Calculated properties

Task: estimate the r2SCAN+rVV10 result for orthorhombic P1 Sb2 Y3 (space group Immm, #71) (remark: doubtful: it includes the strain energy of another functional's geometry).
Answer: formation energy -1.51 eV/atom

Task: estimate the PBE result for Al3P2As (space group P3m1) (remark: doubtful: it includes the strain energy of another functional's geometry).
Answer: formation energy -0.57 eV/atom